Calculated properties

We ran ωB97M-V/SMD//B3LYP-D4 with no outer waters and a literature proton hydration energy on the reaction [Ni(NO₃)(H₂O)₅]⁺(aq) ⇌ [Ni(NO₃)(OH)(H₂O)₄](aq) + H⁺(aq) (ligand, in any protonation state: nitrate) (remark: this method missed its lab check; the method's mean absolute error on like measurements is 4.1 log units) and found that its pKa value at 25 °C is 11.1 and its ΔG°_rxn(25 °C) is 63.2 kJ mol⁻¹.